Calculated properties

formula & space group & functional & remark & formation energy [eV per atom] \\
\hline
Li$_3$AgGe$_2$O$_6$ & P2$_1$ & LDA & doubtful: it includes the strain energy of another functional's geometry & -1.88 \\
BaRh$_2$B$_2$ & I4/mmm & MACE-MPA-0 (machine-learned potential) & - & -0.49 \\
TaTi3C4 & Cmmm & PET-OMat-S (machine-learned potential) & - & -0.87 \\
In3AlP2Sb2 & Cm & rSCAN & doubtful: it includes the strain energy of another functional's geometry & -0.31 \\
SrAl$_2$S$_4$ & I422 & RPA@r²SCAN & - & -1.82 \\
Ti5Cu & Cmmm & MACE-MPA-0 (machine-learned potential) & doubtful: it relaxed to a cell whose proportions differ from the given one's by over 8% & 0.01 \\
CaMgTl$_2$Br$_6$ & R$\bar{3}$ & N12 & doubtful: it includes the strain energy of another functional's geometry & -1.31 \\
HfZnNiAl & F$\bar{4}$3m & HSE06 & doubtful: it includes the strain energy of another functional's geometry & -0.42 \\
Ti$_6$AgGa & P$\bar{6}$m2 & MS1 & doubtful: it includes the strain energy of another functional's geometry & -0.14 \\
Ca$_2$CoO$_3$ & P$\bar{3}$m1 & HSE06 & - & -2.46 \\
CaCo$_2$SiGa & I4mm & BEEF-vdW & - & -0.41 \\
NbRuNiAl & I$\bar{4}$m2 & RPA@r²SCAN & - & -0.45 \\
AgAuAl$_2$S$_4$ & I$\bar{4}$ & r2SCAN & - & -0.83 \\
CaMgO$_2$ & P4/nmm & HSE06 & - & -2.70 \\
YNiSi & P4/nmm & HSE06 & - & -0.84 \\
Zr$_2$Pt$_2$GeSi & R3m & LDA & doubtful: it includes the strain energy of another functional's geometry & -1.05 \\
TaNb3Co4Ge4 & P-43m & LDA & - & -0.62 \\
MgCdHg$_2$S$_4$ & Cm & HSE06 & - & -0.71 \\
ZrGe2C3 & Imm2 & PBEsol & - & 0.36 \\
V$_3$C$_4$ & Immm & RPA@r²SCAN & doubtful: the cell's symmetry or starting geometry may have kept it from a lower structure & 0.41 \\
Y$_2$InSc$_3$O$_6$ & C2/m & PBEsol & - & -2.55 \\
BaMgLa$_2$O$_5$ & Immm & r2SCAN & - & -3.31 \\
InB$_4$N$_3$P$_2$ & Cm & LDA & - & -0.54 \\
BeZnTe$_2$ & I$\bar{4}$2d & LDA & doubtful: it includes the strain energy of another functional's geometry & -0.36 \\